Formula, Space group, Case, Theory, Remark, Result
ZrSiO4, I41/amd, "F on O's site next to La on Zr's site, charge 0", DFT (r2SCAN), such values missed their lab check; the frozen core may make Si's shifts 10 to 20% too large, initial-state Si 2p binding-energy shift from the perfect crystal (one atom 2.8 Å from the defect's centre) 0.80 eV
4H-silicon carbide, -, "Cl–P defect pair (ClC–PSi), 4H phase, charge state +2, on the C site coordinated by 4 Si at 1.89 Å and the Si site coordinated by 4 C at 1.89 to 1.90 Å", DFT (r2SCAN), such values missed their lab check, "initial-state Si 2p binding-energy shift from the perfect crystal (mean over 2 atoms 3.5 Å from the defect's centre, the lower in value of 2 sorts there) 0.54 eV; initial-state Si 2p binding-energy shift from the perfect crystal (mean over 2 atoms 3.5 Å from the defect's centre, the higher in value of 2 sorts there) 0.67 eV; initial-state C 1s binding-energy shift from the perfect crystal (one atom 4.1 Å from the defect's centre, the lower in value of 2 sorts there) 0.35 eV; initial-state C 1s binding-energy shift from the perfect crystal (mean over 2 atoms 4.1 Å from the defect's centre, the higher in value of 2 sorts there) 0.51 eV"